Calculated properties

GeHfO7SiSn (space group P1), uniaxially strained by -1.2% along [001] by rev-vdW-DF2 -> E_strain 0.578 meV atom⁻¹, uniaxial stress (+ tensile, − compressive) -1.097 GPa
In4N2PSb (space group P3m1), -3% biaxial strain in the (0001) plane, other dimensions held by GAM (remark: doubtful) -> E_strain 18.16 meV atom⁻¹
CsAuZnSe2 (space group Cmme), +2.25% shear strain between [001] and [100] by MACE-MPA-0 (machine-learned potential) -> E_strain 0.520 meV atom⁻¹, shear stress 0.237 GPa
paramontroseite VO2 (space group Pnma), +1.8% shear strain between [001] and [100] by PET-OMat-S (machine-learned potential) (remark: doubtful: it relaxed to a cell whose proportions differ from the given one's by over 8%) -> E_strain 0.618 meV atom⁻¹, shear stress 0.856 GPa
Sc3ZnAl2 (space group P4/mmm), -3% biaxial strain in the (110) plane by MACE-MPA-0 (machine-learned potential) -> E_strain 20.65 meV atom⁻¹, mean biaxial stress (tension positive) -6.030 GPa
AlInN3Sc (space group P3m1), uniaxially strained by -0.75% along [1-100] by PET-MAD-S 1.6 (machine-learned potential) -> E_strain 0.661 meV atom⁻¹, uniaxial stress (+ tensile, − compressive) -2.641 GPa
Cs5F2H3 (space group C2/m), (001) in-plane biaxial strain of -2.4% by r2SCAN+D4 -> E_strain 3.198 meV atom⁻¹, mean biaxial stress (tension positive) -0.751 GPa
ordered Ge0.3Si0.7 (space group R3m), +1.5% (0001) biaxial strain, out-of-plane dimension fixed by LDA -> E_strain 6.244 meV atom⁻¹, mean biaxial stress (tension positive) 3.110 GPa
NaAgCdGeSe4 (space group I-4), -0.5% uniaxial strain along [100] by r²SCAN -> E_strain 0.051 meV atom⁻¹, uniaxial stress (+ tensile, − compressive) -0.118 GPa
AgAsCl6Fr2 (space group Fm-3m), +2.4% (001) biaxial strain, out-of-plane dimension fixed by r2SCAN+rVV10 -> E_strain 7.062 meV atom⁻¹, mean biaxial stress (tension positive) 1.533 GPa
Al4CO4 (space group Cmc21), +2% uniaxial strain along [010], other dimensions held by r²SCAN -> E_strain 2.745 meV atom⁻¹, uniaxial stress (+ tensile, − compressive) 3.534 GPa
In (space group I4/mmm), -1.5% biaxial strain in the (100) plane by GGA-PBEsol (remark: doubtful) -> E_strain 2.823 meV atom⁻¹
zinc blende HgTe, uniaxially strained by +2% along [111] by Stillinger-Weber (force field) -> E_strain 1.941 meV atom⁻¹, uniaxial stress (+ tensile, − compressive) 0.933 GPa
Hg2MgS3 (space group Cc), uniaxially strained by +1.2% along [010] by r²SCAN -> E_strain 0.525 meV atom⁻¹, uniaxial stress (+ tensile, − compressive) 0.569 GPa
wurtzite BeS (space group P63mc), +1.5% biaxial strain in the (11-20) plane by SevenNet-l3i5+D3(BJ) (machine-learned potential) -> E_strain 3.729 meV atom⁻¹, mean biaxial stress (tension positive) 2.795 GPa
CuN2P (space group I-42d), +2.25% axial strain along [110] at fixed cross-section by GGA-PBEsol -> E_strain 5.010 meV atom⁻¹, uniaxial stress (+ tensile, − compressive) 7.634 GPa
SiTiZr (space group I4/mmm), (001) in-plane biaxial strain of +1.2% by PET-OMat-S (machine-learned potential) -> E_strain 3.761 meV atom⁻¹, mean biaxial stress (tension positive) 2.743 GPa
4H hexagonal Ag, +2% (0001) biaxial strain, out-of-plane dimension fixed by HSE (remark: doubtful) -> E_strain 8.644 meV atom⁻¹
Al3As2N (space group I-4m2), uniaxially strained by +1.5% along [110] by mBEEF -> E_strain 1.622 meV atom⁻¹, uniaxial stress (+ tensile, − compressive) 2.031 GPa
N2W (space group Fd-3m), (001) in-plane biaxial strain of +2.4% by r²SCAN -> E_strain 9.454 meV atom⁻¹, mean biaxial stress (tension positive) 2.521 GPa
AlAsIn3P2Sb (space group P1), +2% axial strain along [010] at fixed cross-section by r²SCAN -> E_strain 3.074 meV atom⁻¹, uniaxial stress (+ tensile, − compressive) 1.805 GPa
BiIn4Sb3 (space group P-43m), +2.4% axial strain along [001] at fixed cross-section by r²SCAN -> E_strain 3.700 meV atom⁻¹, uniaxial stress (+ tensile, − compressive) 1.380 GPa
PtS2Cl2 (space group C2/m), +2.4% uniaxial strain along [010], other dimensions held by vdW-DF-cx -> E_strain 4.716 meV atom⁻¹, uniaxial stress (+ tensile, − compressive) 3.009 GPa
Fr3CsPt2H4 (space group Amm2), +3% biaxial strain in the (100) plane, other dimensions held by GGA-PBEsol -> E_strain 4.777 meV atom⁻¹, mean biaxial stress (tension positive) 0.900 GPa
AlAs3GaIn2P (space group Cm), (001) in-plane biaxial strain of -2% by MACE-MPA-0+D3(BJ) (machine-learned potential) -> E_strain 5.820 meV atom⁻¹, mean biaxial stress (tension positive) -1.907 GPa
rock salt CdS, +3% (111) biaxial strain, out-of-plane dimension fixed by r²SCAN -> E_strain 18.69 meV atom⁻¹, mean biaxial stress (tension positive) 4.979 GPa
AlBGaInP4 (space group Pm), uniaxially strained by -3.6% along [001] by MACE-MPA-0 (machine-learned potential) -> E_strain 9.280 meV atom⁻¹, uniaxial stress (+ tensile, − compressive) -4.049 GPa
HfS2 (space group R-3m), uniaxially strained by +1% along [0001] by LDA -> E_strain -0.053 meV atom⁻¹, uniaxial stress (+ tensile, − compressive) 0.332 GPa
NbO6ScSr2 (space group C2/m), sheared by +3.6% between the [001] and [010] axes by r²SCAN -> E_strain 2.347 meV atom⁻¹, shear stress 1.949 GPa
AuLaSe2 (space group Pnnm), (010) in-plane biaxial strain of -1.5% by optB88-vdW -> E_strain 1.298 meV atom⁻¹, mean biaxial stress (tension positive) -0.474 GPa
Br2ILa (space group Cmc21), uniaxially strained by -1% along [100] by r2SCAN+D3(BJ) -> E_strain 0.529 meV atom⁻¹, uniaxial stress (+ tensile, − compressive) -0.490 GPa
hexagonal-diamond Ge (space group P63/mmc), -1.2% biaxial strain in the (11-20) plane by GGA-PBEsol -> E_strain 3.299 meV atom⁻¹, mean biaxial stress (tension positive) -1.933 GPa